First-principles data

TaC2O4 (Fmmm) / r2SCAN+rVV10 / min. optical phonon freq. -137 cm⁻¹ / highest zone-centre vibrational frequency including the LO shift 1847 cm⁻¹
tetragonal MgTlSb (P4/nmm, no. 129) / r2SCAN+rVV10 / min. optical phonon freq. 39 cm⁻¹ / highest zone-centre vibrational frequency including the LO shift 246 cm⁻¹
monoclinic Li$_3$NbOCl$_5$ (P2/m, no. 10) / r2SCAN+rVV10 / min. optical phonon freq. 30 cm⁻¹ / highest zone-centre vibrational frequency including the LO shift 776 cm⁻¹
NaBBr4 (Cmcm) / r2SCAN+rVV10 / min. optical phonon freq. -12 cm⁻¹ / highest zone-centre vibrational frequency including the LO shift 631 cm⁻¹
orthorhombic KVTeO$_6$ (Pnma, no. 62) / r2SCAN+rVV10 / min. optical phonon freq. 20 cm⁻¹ / highest zone-centre vibrational frequency including the LO shift 1016 cm⁻¹ / frequency of K vibrating in phase with its periodic images 81 cm⁻¹
rhombohedral PbSb$_2$Te$_4$ (R$\bar{3}$m, no. 166) / r2SCAN+rVV10 / min. optical phonon freq. 33 cm⁻¹ / highest zone-centre vibrational frequency including the LO shift 166 cm⁻¹
monoclinic PdAsP (Cc, no. 9) / r2SCAN+rVV10 / min. optical phonon freq. 100 cm⁻¹ / highest zone-centre vibrational frequency including the LO shift 400 cm⁻¹
monoclinic Cs$_2$ZrSnTe$_4$ (P2/c, no. 13) / r2SCAN+rVV10 / min. optical phonon freq. 34 cm⁻¹ / highest zone-centre vibrational frequency including the LO shift 186 cm⁻¹
tetragonal Tl$_2$BaSnTe$_4$ (I$\bar{4}$2m, no. 121) / r2SCAN+rVV10 / min. optical phonon freq. 12 cm⁻¹ / highest zone-centre vibrational frequency including the LO shift 176 cm⁻¹ / frequency of Tl vibrating in phase with its periodic images 47 cm⁻¹
HfS2 (I41/amd) / r2SCAN+rVV10 / min. optical phonon freq. 53 cm⁻¹ / highest zone-centre vibrational frequency including the LO shift 406 cm⁻¹
hexagonal Ra$_2$SrI$_6$ (P$\bar{6}$2m, no. 189) / r2SCAN+rVV10 / min. optical phonon freq. 41 cm⁻¹ / frequency of the highest phonon mode 135 cm⁻¹
Hf2Cl7 (C2) / r2SCAN+rVV10 / min. optical phonon freq. 36 cm⁻¹ / highest zone-centre vibrational frequency including the LO shift 382 cm⁻¹
β-SnS (Cmcm, no. 63) / r2SCAN+rVV10 / min. optical phonon freq. -94 cm⁻¹ / highest zone-centre vibrational frequency including the LO shift 295 cm⁻¹
monoclinic WOBr$_3$ (C2/m, no. 12) / r2SCAN+rVV10 / min. optical phonon freq. -11 cm⁻¹ / highest zone-centre vibrational frequency including the LO shift 756 cm⁻¹
monoclinic Ra$_2$LaI$_2$Br$_5$ (P2$_1$/m, no. 11) / r2SCAN+rVV10 / min. optical phonon freq. 19 cm⁻¹ / frequency of the highest phonon mode 152 cm⁻¹
orthorhombic Rb$_2$AgVSe$_4$ (Fddd, no. 70) / r2SCAN+rVV10 / min. optical phonon freq. 14 cm⁻¹ / highest zone-centre vibrational frequency including the LO shift 371 cm⁻¹ / frequency of Rb vibrating in phase with its periodic images 75 cm⁻¹
tetragonal LiSrNi$_4$P$_4$ (P4/mmm, no. 123) / r²SCAN / min. optical phonon freq. 69 cm⁻¹ / ω$_{max}$(Γ) without LO-TO splitting 446 cm⁻¹ / rms vibrational wavenumber 241 cm⁻¹
tetragonal YZnAsO (P4/nmm, no. 129) / r2SCAN+rVV10 / min. optical phonon freq. 58 cm⁻¹ / highest zone-centre vibrational frequency including the LO shift 565 cm⁻¹ / total width Δω of the hyperbolic spectral ranges 267 cm⁻¹
hexagonal CaPt$_5$ (P6/mmm, no. 191) / r²SCAN / min. optical phonon freq. 52 cm⁻¹ / ω$_{max}$(Γ) without LO-TO splitting 230 cm⁻¹ / calcium vibration frequency with the remaining atoms frozen 139 cm⁻¹
cubic Hg$_2$Ta$_2$O$_7$ (Fd$\bar{3}$m, no. 227) / r2SCAN+rVV10 / min. optical phonon freq. 45 cm⁻¹ / highest zone-centre vibrational frequency including the LO shift 913 cm⁻¹
cubic TlInCl$_2$ (Fm$\bar{3}$m, no. 225) / r2SCAN+rVV10 / min. optical phonon freq. 25 cm⁻¹ / highest zone-centre vibrational frequency including the LO shift 169 cm⁻¹
gamma-In2S3 (P-3m1) / r2SCAN+rVV10 / min. optical phonon freq. -86 cm⁻¹ / highest zone-centre vibrational frequency including the LO shift 323 cm⁻¹
monoclinic TaNbO$_2$Cl$_4$ (Cm, no. 8) / r2SCAN+rVV10 / min. optical phonon freq. -79 cm⁻¹ / highest zone-centre vibrational frequency including the LO shift 865 cm⁻¹
γ-ZrH (P4$_2$/mmc, no. 131) / r²SCAN / min. optical phonon freq. 150 cm⁻¹ / ω$_{max}$(Γ) without LO-TO splitting 1316 cm⁻¹ / hydrogen vibration frequency with the remaining atoms frozen 1230 cm⁻¹
rhombohedral sodium hexafluorobismuthate (R-3, #148) / r2SCAN+rVV10 / min. optical phonon freq. 99 cm⁻¹ / highest zone-centre vibrational frequency including the LO shift 603 cm⁻¹ / total width Δω of the hyperbolic spectral ranges 93 cm⁻¹ / ω$_{min}$ of the polar optical modes 122 cm⁻¹
cubic CsNbO$_3$ / r2SCAN+rVV10 / min. optical phonon freq. -369 cm⁻¹ / highest zone-centre vibrational frequency including the LO shift 622 cm⁻¹
monoclinic TlIn$_5$S$_6$ (P2$_1$/m, no. 11) / r2SCAN+rVV10 / min. optical phonon freq. 21 cm⁻¹ / highest zone-centre vibrational frequency including the LO shift 331 cm⁻¹
β-B$_2$O$_3$ / r2SCAN+rVV10 / min. optical phonon freq. 301 cm⁻¹ / highest zone-centre vibrational frequency including the LO shift 1540 cm⁻¹ / total width Δω of the hyperbolic spectral ranges 649 cm⁻¹ / ω$_{min}$ of the polar optical modes 602 cm⁻¹
monoclinic wolframite ScNbO$_4$ / r2SCAN+rVV10 / min. optical phonon freq. 142 cm⁻¹ / highest zone-centre vibrational frequency including the LO shift 858 cm⁻¹
cubic Na$_3$TaTe$_4$ (I$\bar{4}$3m, no. 217) / r2SCAN+rVV10 / min. optical phonon freq. 61 cm⁻¹ / highest zone-centre vibrational frequency including the LO shift 222 cm⁻¹ / frequency of Na vibrating in phase with its periodic images 109 cm⁻¹
orthorhombic Pb(SCN)Cl (Pnma, no. 62) / r2SCAN+rVV10 / min. optical phonon freq. 28 cm⁻¹ / highest zone-centre vibrational frequency including the LO shift 2131 cm⁻¹ / total width Δω of the hyperbolic spectral ranges 152 cm⁻¹ / ω$_{min}$ of the polar optical modes 57 cm⁻¹
KSr2NF2 (P-3m1) / r2SCAN+rVV10 / min. optical phonon freq. 77 cm⁻¹ / highest zone-centre vibrational frequency including the LO shift 489 cm⁻¹ / total width Δω of the hyperbolic spectral ranges 268 cm⁻¹